Calculated properties

Zr3Nb2Sn3B (P63/mcm), pair: Nb Zr
functional: PET-MAD, in a cluster expansion on structures that the potential relaxed and DFT didn't
remark: or higher
temperature of full disorder by a learned potential's cluster expansion: 4000 K

Hf3Zr3PdBi2 (P-62m), pair: Hf Zr
functional: PET-MAD, in a cluster expansion on structures that the potential relaxed and DFT didn't
remark: or higher
temperature of full disorder by a learned potential's cluster expansion: 4000 K